[OFR2] antimony oxybromide (SbOBr) in P4/nmm, +4.5% biaxial strain in the (001) plane: harmonic average of the effective mass of holes over crystal directions = 0.898 m_e
[r2SCAN] LiLu2NbO6 in P21/c, on the lattice of LiLa2NbO6 (remark: doubtful): average electron effective mass = 1.75 m_e